{"compound": "Ga8Ir3Dy3", "space_group": "Immm", "method": "DFT (r2SCAN)", "elastic constant (C11) [GPa]": 201, "elastic constant (C12) [GPa]": 72.7, "elastic constant (C13) [GPa]": 74.0, "elastic constant (C22) [GPa]": 166, "elastic constant (C23) [GPa]": 77.9, "elastic constant (C33) [GPa]": 192}
{"compound": "NiLa2As", "space_group": "Cmcm", "method": "r2SCAN+rVV10", "resistivity times mean free path along worst axis [×10⁻¹⁶ Ω m²]": 173}
{"compound": "Al8Ir2Fe", "space_group": "Immm", "method": "DFT (r2SCAN)", "electrons per atom (filled shells, Fe 3d)": 7.0, "band centre from the Fermi level (filled shells, Fe 3d) [eV]": -2.22, "electrons per atom (filled shells, Ir 5d)": 8.2, "band centre from the Fermi level (filled shells, Ir 5d) [eV]": -3.83, "electrons per atom (filled shells, Al 3p)": 2.2, "band centre from the Fermi level (filled shells, Al 3p) [eV]": -4.62}
{"compound": "SnCo4U", "space_group": "F-43m", "method": "DFT (r2SCAN)", "mean Bader basin volume (U) [Å³]": 18.9, "mean Bader basin volume (Co) [Å³]": 12.6, "mean Bader basin volume (Sn) [Å³]": 18.5}
{"compound": "Mg2Pd3In2", "space_group": "R-3m", "method": "DFT (r2SCAN)", "interband ε2 (0.5 eV)": 74, "interband ε2 (0.75 eV)": 54, "interband ε2 (1 eV)": 27, "interband ε2 (1.25 eV)": 24, "interband ε2 (1.5 eV)": 19, "interband ε2 (2 eV)": 8.9}
{"compound": "CaIr4Zn8", "space_group": "I4/mmm", "method": "DFT (r2SCAN)", "nearest neighbours (Ir–Zn) [Å]": 2.56, "nearest neighbours (Ca–Zn) [Å]": 2.79}
{"compound": "Al3Hf2", "space_group": "Fdd2", "method": "DFT (r2SCAN)", "mean Bader basin volume (Hf) [Å³]": 17.1, "mean Bader basin volume (Al) [Å³]": 18.5}
{"compound": "SeICl", "space_group": "P1", "method": "r2SCAN+rVV10", "electrons per atom (filled shells, Se 4p)": 3.8, "electrons per atom (filled shells, I 5p)": 4.9, "band centre from the valence band top (filled shells, I 5p) [eV]": -2.09, "electrons per atom (filled shells, Cl 3p)": 5.3, "band centre from the valence band top (filled shells, Cl 3p) [eV]": -2.84}
{"compound": "Ni2SbSe3", "space_group": "R-3m", "method": "r2SCAN+rVV10", "field gradient Vzz (Sb) [×10²¹ V/m²]": -3.42, "field gradient's asymmetry (Sb)": 0.00, "quadrupole coupling size (Sb) [MHz]": 44.9, "highest NQR line (Sb) [MHz]": 13.5, "field gradient Vzz (Se) [×10²¹ V/m²]": 4.86, "field gradient's asymmetry (Se)": 0.57}
{"compound": "Ti3O3N2", "space_group": "Cm", "method": "DFT (r2SCAN)", "elastic constant (C44) [GPa]": 130, "elastic constant (C55) [GPa]": 88.0, "elastic constant (C66) [GPa]": 54.3, "elastic constant (C15) [GPa]": 7.2, "elastic constant (C25) [GPa]": 3.3, "elastic constant (C35) [GPa]": -1.3}
{"compound": "Cu2ZrMg", "space_group": "Fm-3m", "method": "DFT (r2SCAN)", "states at the Fermi level [per eV per atom]": 0.39}
{"compound": "Ca3MnGa3Ge2", "space_group": "P-62m", "method": "DFT (r2SCAN)", "electrons per atom (filled shells, Mn 3d)": 5.5, "band centre from the Fermi level (filled shells, Mn 3d) [eV]": -3.10, "electrons per atom (filled shells, Ga 4s)": 1.3, "band centre from the Fermi level (filled shells, Ga 4s) [eV]": -6.05, "electrons per atom (filled shells, Ga 4p)": 2.5, "band centre from the Fermi level (filled shells, Ga 4p) [eV]": -2.64}